Computed values

DFT-PBEsol run on NiPdGeSi (Pm) finished: unit cell dimension a = 5.471 Å, b-axis lattice constant = 3.393 Å, c lattice constant = 5.953 Å
DFT-PBEsol run on Ge2Bi2Te5 (Cm) finished: unit cell dimension a = 13.53 Å, b-axis lattice constant = 6.088 Å, c lattice constant = 9.552 Å, density = 7.110 g/cm^3, average nearest-neighbor distance ⟨dNN⟩ = 2.871 Å, β (conventional cell) = 134.5 deg; vs observed: Ge2Bi2Te5 (trigonal, P-3m1): density 7.244 g/cm³ (from X-ray cell)
DFT-PBEsol run on Ga2OSTe (Imm2) finished: unit cell dimension a = 6.735 Å, b-axis lattice constant = 6.959 Å, c lattice constant = 9.236 Å
DFT-r2SCAN run on Nb2VCN2 (P-6m2) finished: unit cell dimension a = 2.924 Å, c lattice constant = 8.375 Å
DFT (LDA) run on AuPd (R-3m) finished: unit cell dimension a = 2.802 Å, c lattice constant = 13.59 Å
rev-vdW-DF2 run on Mo2SSe2Te (P3m1) finished: unit cell dimension a = 3.325 Å, c lattice constant = 13.08 Å
rev-vdW-DF2 run on CuPbO2 (P4mm) finished: unit cell dimension a = 3.906 Å, c lattice constant = 3.902 Å, density = 8.443 g/cm^3, average nearest-neighbor distance ⟨dNN⟩ = 2.077 Å, mean interlayer spacing ⟨d⟩ = 3.902 Å
DFT-PBE run on zinc-blende GaP, Si atom occupying a Ga lattice site, sublattice concentration 1/16 finished: unit cell dimension a = 5.496 Å, mean dopant-site bond length (CN = 4) = 2.300 Å, change in cell volume per atom = -0.407 %